[r2SCAN+rVV10] monoclinic Sr2PbCdCl8 in P2/m, monoclinic: field gradient Vzz (Cd) = 2.23 ×10²¹ V/m², field gradient's asymmetry (Cd) = 0.42
[r2SCAN+rVV10] C16H12NiO12 in P-1: mean Bader basin volume (Ni) = 8.9 Å³, mean Bader basin volume (H) = 3.0 Å³, mean Bader basin volume (C) = 8.4 Å³, mean Bader basin volume (O) = 15.4 Å³
[r2SCAN meta-GGA] orthorhombic Mg2Ag7Zn2 in Imm2, orthorhombic: volume = 17.3 Å³ per atom
[HSE06 hybrid DFT] Pt2TeS6 in P-31m: calculated band gap = 0.28 eV
[r2SCAN meta-GGA] hexagonal CoIr in P-6m2, hexagonal (remark: metallic, and in good metals electrons carry most of the heat): bulk over shear modulus = 1.95, longitudinal sound speed = 5.46 km/s, transverse sound speed = 3.01 km/s, mean sound speed = 3.36 km/s, Debye temperature = 426 K, minimum lattice thermal conductivity = 1.2 W/(m K)
[r2SCAN meta-GGA] tetragonal La2Pd3AuGe4 in P-4m2, tetragonal: wavelength (dip in reflectance) = 390 nm, reflectance (dip in reflectance) = 35 %
[r2SCAN meta-GGA] orthorhombic ZrTa2B4 in Immm, orthorhombic (remark: metallic, and in good metals electrons carry most of the heat): bulk over shear modulus = 1.21, longitudinal sound speed = 7.32 km/s, transverse sound speed = 4.59 km/s, mean sound speed = 5.05 km/s, Debye temperature = 681 K, minimum lattice thermal conductivity = 1.9 W/(m K)
[r2SCAN meta-GGA] tetragonal Nd10Au3As8O10 in I4/m, tetragonal (remark: 4f levels left out): calculated band gap = 0.00 eV
[HSE06 hybrid DFT] Cs2KCeF6 in Fm-3m: sizes of the largest moments within atomic spheres (Ce) = 0.93 μB
[r2SCAN meta-GGA] tetragonal MgCd4O5 in I4/m, tetragonal: elastic constant (C11) = 222 GPa, elastic constant (C12) = 111 GPa, elastic constant (C13) = 113 GPa, elastic constant (C33) = 227 GPa, elastic constant (C44) = 63.1 GPa, elastic constant (C66) = 62.9 GPa
[r2SCAN+rVV10] Rb2YbCuCl6 in Fm-3m: energy of formation = -2.08 eV per atom
[r2SCAN meta-GGA] Ta3Ru in Immm: states at the Fermi level = 0.46 per eV per atom
[r2SCAN meta-GGA] rhombohedral NiPt3 in R-3m, rhombohedral: colour CIELAB (L*) = 87, colour CIELAB (a*) = 1, colour CIELAB (b*) = 2, colour CIELAB (C*) = 3
[r2SCAN meta-GGA] tetragonal GdRu2SiP in I4mm, tetragonal: electrons per atom (filled shells, Gd 5d) = 2.1, band centre from the Fermi level (filled shells, Gd 5d) = -3.05 eV, electrons per atom (filled shells, Gd 4f) = 7.1, band centre from the Fermi level (filled shells, Gd 4f) = -5.21 eV, electrons per atom (filled shells, Ru 4d) = 7.4, band centre from the Fermi level (filled shells, Ru 4d) = -2.83 eV
[r2SCAN+U] Sr2VO4 in P21/c: elastic constant (C44) = 33.7 GPa, elastic constant (C55) = 39.7 GPa, elastic constant (C66) = 39.4 GPa, elastic constant (C15) = -10.2 GPa, elastic constant (C25) = -1.0 GPa, elastic constant (C35) = 2.7 GPa
[HSE06 hybrid DFT] PbTiO3 in Imma: calculated band gap = 2.68 eV